DFT results

BaAgAs in P63/mmc / r²SCAN / net magnetic moment μ 0.0 μB per atom